Calculated properties

- La2SnO5 (Pbam): r2SCAN+rVV10 calculated widest gap near the Fermi level 2.820 eV, calculated gap between filled and empty levels 2.820 eV
- GeN8Si3Sn2 (R3m), neutral vacant N site (Va(N)) (next to 1 Ge and 3 Si), 28-atom cell: HSE06 calculated widest gap near the Fermi level 0.711 eV, calculated gap between filled and empty levels 0.000 eV
- CdCu2O4 (I41/a), Hg substituting for Cd (Hg(Cd)), 1 in 4: r2SCAN+SOC calculated widest gap near the Fermi level 0.545 eV, calculated gap between filled and empty levels 0.545 eV
- SSe7Sn2Ti2 (P3m1): PBE0+SOC calculated widest gap near the Fermi level 1.069 eV, calculated gap between filled and empty levels 1.069 eV